Pt6AgSb (Fm-3m, No. 225) by r2SCAN meta-GGA => elastic modulus c11 271 GPa, elastic modulus c12 193 GPa, elastic modulus c44 64.9 GPa
ScNiRhSi2 (I-4m2) by r2SCAN meta-GGA => elastic modulus c11 238 GPa, elastic modulus c12 106 GPa, elastic modulus c13 130 GPa, elastic modulus c33 289 GPa, elastic modulus c44 81.7 GPa, elastic modulus c66 88.4 GPa
Sr2ZnHfS5 (Cmc21, No. 36) by r2SCAN meta-GGA => elastic modulus c11 130 GPa, elastic modulus c12 28.7 GPa, elastic modulus c13 28.9 GPa, elastic modulus c22 80.1 GPa, elastic modulus c23 40.9 GPa, elastic modulus c33 70.1 GPa
NiAl6Ge2 (P-62m) by r2SCAN meta-GGA (remark: elastically unstable) => elastic modulus c11 113 GPa, elastic modulus c12 129 GPa, elastic modulus c13 46.2 GPa, elastic modulus c33 159 GPa, elastic modulus c44 34.2 GPa
CaLaMg2Au4 (P4/mmm, No. 123) by r2SCAN meta-GGA (remark: elastically unstable) => elastic modulus c11 73.7 GPa, elastic modulus c12 80.6 GPa, elastic modulus c13 57.0 GPa, elastic modulus c33 97.3 GPa, elastic modulus c44 -6.9 GPa, elastic modulus c66 18.2 GPa
Bi4ZnO9 (P2/c, No. 13) by r2SCAN meta-GGA => elastic modulus c44 35.7 GPa, elastic modulus c55 45.5 GPa, elastic modulus c66 38.3 GPa, elastic modulus c15 -20.0 GPa, elastic modulus c25 -12.1 GPa, elastic modulus c35 -18.6 GPa
ZrRu5Al4 (P4/mmm, No. 123) by r2SCAN meta-GGA => elastic modulus c11 338 GPa, elastic modulus c12 145 GPa, elastic modulus c13 142 GPa, elastic modulus c33 361 GPa, elastic modulus c44 90.1 GPa, elastic modulus c66 108 GPa
usovite (Ba2CaMgAl2F14) by r2SCAN meta-GGA => elastic modulus c44 35.3 GPa, elastic modulus c55 28.1 GPa, elastic modulus c66 35.9 GPa, elastic modulus c15 -2.2 GPa, elastic modulus c25 -1.7 GPa, elastic modulus c35 4.9 GPa